{"formula": "Ta₅Nb₅Mo₂", "sg": "C2/m", "xc": "DFT-r2SCAN", "states at the Fermi level [per eV per atom]": 1.12}
{"formula": "Sr2Ir3", "sg": "Cmce", "xc": "DFT-r2SCAN", "states at the Fermi level [per eV per atom]": 0.55}
{"formula": "La2AgGa7", "sg": "P4mm", "xc": "DFT-r2SCAN", "states at the Fermi level [per eV per atom]": 0.26}
{"formula": "Mn3Ni12Si", "sg": "P4/mmm", "xc": "DFT-r2SCAN", "states at the Fermi level [per eV per atom]": 0.52}
{"formula": "Zr₂MnIr₃Si₄", "sg": "P4̄m2", "xc": "DFT-r2SCAN", "states at the Fermi level [per eV per atom]": 0.36}
{"formula": "YScZn", "sg": "Pnma", "xc": "DFT-r2SCAN", "states at the Fermi level [per eV per atom]": 0.25}
{"formula": "Sr₅Ge₃F", "sg": "I4/mcm", "xc": "DFT-r2SCAN", "states at the Fermi level [per eV per atom]": 0.44}
{"formula": "PdCu4Al5", "sg": "P4/mmm", "xc": "DFT-r2SCAN", "states at the Fermi level [per eV per atom]": 0.21}
{"formula": "Ta₂B", "sg": "I4/mcm", "xc": "DFT-r2SCAN", "states at the Fermi level [per eV per atom]": 0.44}
{"formula": "Eu2RhCuIn4", "sg": "Amm2", "xc": "DFT-r2SCAN", "states at the Fermi level [per eV per atom]": 0.66}
{"formula": "La₃ScMg₄", "sg": "P4/mmm", "xc": "DFT-r2SCAN", "states at the Fermi level [per eV per atom]": 0.84}
{"formula": "Ni9AlAs2", "sg": "P4/mmm", "xc": "DFT-r2SCAN", "states at the Fermi level [per eV per atom]": 0.46}
{"formula": "Nb4ZnInC2", "sg": "P-6m2", "xc": "DFT-r2SCAN", "states at the Fermi level [per eV per atom]": 0.40}
{"formula": "Cr₂MnGa", "sg": "Imm2", "xc": "DFT-r2SCAN", "states at the Fermi level [per eV per atom]": 0.48}
{"formula": "Ag₅Au₆Sn", "sg": "Immm", "xc": "DFT-r2SCAN", "states at the Fermi level [per eV per atom]": 0.28}
{"formula": "PuBrF", "sg": "P4/nmm", "xc": "r2SCAN+U", "states at the Fermi level [per eV per atom]": 0.15}